Calculated properties

BaAs2InS4 (I222), on the lattice of BaAu2InS4 by r²SCAN => average nearest-neighbor distance ⟨dNN⟩ 2.616 Å, As-site bond length averaged over the 2 nearest neighbours 2.567 Å
PtPd2 (P-3m1), +3% biaxial strain in the (0001) plane, other dimensions held by r²SCAN => average nearest-neighbor distance ⟨dNN⟩ 2.797 Å, min. Pd–1NN distance 2.791 Å, maximum first-shell bond length around palladium 2.844 Å